Simulation summary

## L12 hafnium trialuminide (111) surface
DFT (r2SCAN) results
work function: 4.40 eV

## LiBaAl3N4 [P-1]
hybrid DFT (HSE06) results
calculated least direct gap: 3.78 eV

## orthorhombic ordered BeTe$_{0.5}$Se$_{0.5}$ [Pna2$_1$, no. 33], carriers: holes
hybrid DFT (HSE06) results
hole mass in HSE06, in the lightest direction: 0.41 mₑ
hole mass in HSE06, in the heaviest direction: 1.02 mₑ
assured density-of-states mass of the holes in HSE06: 0.49 mₑ
complexity factor of the holes in HSE06: 0.9
assured complexity factor of the holes in HSE06: 0.9
least vertical distance from the holes' band to the next, near its edge, in HSE06: 0.10 eV

## triclinic lutetium zirconium carbide (Lu$_2$Zr$_{11}$C$_{12}$) [P$\bar{1}$, no. 2]
DFT (r2SCAN) results
net magnetic moment: 0.00 μB per atom

## orthorhombic HfGeSi [Cmcm, no. 63]
DFT (r2SCAN) results
density: 9.10 g/cm³
cohesive energy: 5.52 eV/atom
states at Fermi level: 0.21 per eV per atom

## triclinic Hf$_4$As$_8$O$_{27}$ [P1, no. 1]
hybrid DFT (HSE06) results
calculated band gap with spin-orbit coupling: 4.32 eV

## hexagonal intermetallic CoPt$_2$ [P6$_3$/mmc, no. 194]
DFT (r2SCAN) results
density: 17.50 g/cm³
cohesive energy: 5.46 eV/atom
states at Fermi level: 0.803 per eV per atom

## Bi2O3 [P23]
DFT (r2SCAN) results
calculated least direct gap: 2.45 eV
expt.: Bi2O3 (β, tetragonal, P-421c): band gap 2.58 eV

## hexagonal lanthanum zinc aluminum oxide (La$_3$ZnAlO$_7$) [P6$_3$, no. 173]
DFT (r2SCAN) results
net magnetic moment: 0.00 μB per atom

## orthorhombic intermetallic VFe$_7$Co$_4$ [Immm, no. 71]
DFT (r2SCAN) results
volume: 11.6 Å³ per atom

## orthorhombic intermetallic W$_2$Fe$_7$Ga$_3$ [Immm, no. 71]
DFT (r2SCAN) results
net magnetic moment: 0.00 μB per atom

## tetragonal copper beryllium aluminum sulfide (CuBe$_2$AlS$_4$) [I$\bar{4}$, no. 82]
DFT (r2SCAN) results
volume: 16.3 Å³ per atom